r²SCAN+rVV10 predicts that a vertical SnS₂/CdI₂ heterostructure of monolayers has an interlayer adhesion energy of 10.52 meV/Å^2, an interlayer separation of 3.616 Å and an interface dipole Δ of 0.051 eV.
r²SCAN+rVV10 gives a vertical ZrS₂/W₀.₂₅Mo₀.₇₅Te₂ heterostructure of monolayers (remark: unreliable, as it has next to no gap) an interlayer adhesion energy of 15.81 meV/Å^2, an interlayer separation of 3.586 Å and an interface dipole Δ of 0.235 eV.
r²SCAN+rVV10 predicts that a vertical ZrSe₂/W₀.₅Mo₀.₅Te₂ heterostructure of monolayers (remark: unreliable, as it has next to no gap) has an interlayer adhesion energy of 15.78 meV/Å^2, an interlayer separation of 3.618 Å and an interface dipole Δ of 0.213 eV.
r²SCAN+rVV10 gives a vertical GeS/ZrSe₃ heterostructure of monolayers an interlayer adhesion energy of 16.69 meV/Å^2, an interlayer separation of 3.381 Å and an interface dipole Δ of 0.076 eV.
r²SCAN+rVV10 gives a vertical GeBi₂Te₄/Sb₂Te₂Se heterostructure of monolayers an interlayer adhesion energy of 15.35 meV/Å^2, an interlayer separation of 3.574 Å and an interface dipole Δ of -0.015 eV.
r²SCAN+rVV10 predicts that a vertical PtO₂/SnSb₂Te₄ heterostructure of monolayers has an interlayer adhesion energy of 17.25 meV/Å^2 and an interlayer separation of 3.014 Å.
r²SCAN+rVV10 predicts that a vertical SnS/In2Se3-down heterostructure of monolayers has an interlayer adhesion energy of 15.03 meV/Å^2, an interlayer separation of 3.415 Å and an interface dipole Δ of 0.005 eV.
r²SCAN+rVV10 predicts that GaSe on MoSi2N4 has an interlayer adhesion energy of 15.92 meV/Å^2, an interlayer separation of 3.428 Å and an interface dipole Δ of 0.106 eV.
r²SCAN+rVV10 gives a vertical PtSTe/WSi₂N₄ heterostructure of monolayers an interlayer adhesion energy of 16.76 meV/Å^2, an interlayer separation of 3.655 Å and an interface dipole Δ of 0.16 eV.
r²SCAN+rVV10 gives a vertical W₀.₅Mo₀.₅Te₂/PtTe₂ heterostructure of monolayers an interlayer adhesion energy of 15.67 meV/Å^2, an interlayer separation of 3.829 Å and an interface dipole Δ of -0.103 eV.
r²SCAN+rVV10 gives SbI3 on BiOBr an interlayer adhesion energy of 9.92 meV/Å^2, an interlayer separation of 3.625 Å and an interface dipole Δ of 0.014 eV.
r²SCAN+rVV10 predicts that a vertical SnSe₂/GeI₂ heterostructure of monolayers has an interlayer adhesion energy of 11.23 meV/Å^2, an interlayer separation of 3.629 Å and an interface dipole Δ of 0.085 eV.
r²SCAN+rVV10 gives a vertical GeH/MoSSe heterostructure of monolayers an interlayer adhesion energy of 9.99 meV/Å^2, an interlayer separation of 2.75 Å and an interface dipole Δ of -0.002 eV.
r²SCAN+rVV10 predicts that a vertical Sb₂Te₃/SbI₃ heterostructure of monolayers has an interlayer adhesion energy of 11.50 meV/Å^2, an interlayer separation of 3.676 Å and an interface dipole Δ of 0.004 eV.
r²SCAN+rVV10 gives a vertical SnSe/MoSi₂N₄ heterostructure of monolayers an interlayer adhesion energy of 19.00 meV/Å^2, an interlayer separation of 3.397 Å and an interface dipole Δ of 0.211 eV.
r²SCAN+rVV10 gives a vertical HfSeS/W₀.₅Mo₀.₅Se₂ heterostructure of monolayers an interlayer adhesion energy of 15.54 meV/Å^2, an interlayer separation of 3.415 Å and an interface dipole Δ of 0.048 eV.
r²SCAN+rVV10 predicts that a vertical W₀.₅Mo₀.₅S₂/HfSe₂ heterostructure of monolayers has an interlayer adhesion energy of 15.61 meV/Å^2, an interlayer separation of 3.434 Å and an interface dipole Δ of -0.008 eV.
r²SCAN+rVV10 gives a vertical Bi₂Te₂Se/In2Se3-oct heterostructure of monolayers an interlayer adhesion energy of 13.92 meV/Å^2, an interlayer separation of 3.475 Å and an interface dipole Δ of -0.216 eV.
r²SCAN+rVV10 predicts that a vertical GeI₂/HfS₃ heterostructure of monolayers has an interlayer adhesion energy of 13.11 meV/Å^2, an interlayer separation of 3.564 Å and an interface dipole Δ of -0.009 eV.
r²SCAN+rVV10 predicts that a vertical PtS₂/WSe₂ heterostructure of monolayers has an interlayer adhesion energy of 16.02 meV/Å^2, an interlayer separation of 3.453 Å and an interface dipole Δ of 0.073 eV.
r²SCAN+rVV10 gives a vertical Cu₂WS₄/HfNBr heterostructure of monolayers an interlayer adhesion energy of 12.38 meV/Å^2, an interlayer separation of 3.40 Å and an interface dipole Δ of 0.048 eV.
r²SCAN+rVV10 predicts that a vertical MoSTe/GaS heterostructure of monolayers has an interlayer adhesion energy of 14.83 meV/Å^2, an interlayer separation of 3.718 Å and an interface dipole Δ of 0.00 eV.
r²SCAN+rVV10 gives a vertical PdSe₂/WSeS heterostructure of monolayers an interlayer adhesion energy of 15.79 meV/Å^2, an interlayer separation of 3.308 Å and an interface dipole Δ of -0.008 eV.
r²SCAN+rVV10 gives a vertical ZrNI/MgAl₂Se₄ heterostructure of monolayers an interlayer adhesion energy of 13.03 meV/Å^2, an interlayer separation of 3.677 Å and an interface dipole Δ of 0.024 eV.